Simulation summary

With r2SCAN+rVV10 with HSE06 band edges, we obtain for an As vacancy defect in MgZnSn₂As₄ [I4̄] a zero phonon line (hole capture at charge -1) of 0.56 eV, a relaxation energy (hole capture at charge -1) of 0.13 eV, a mean phonon energy (hole capture at charge -1) of 17 meV, a lower bound on the Huang Rhys factor (hole capture at charge -1) of 7.8, a classical barrier to nonradiative capture (hole capture at charge -1) of 0.34 eV and an emission peak if radiative (hole capture at charge -1) of 0.42 eV.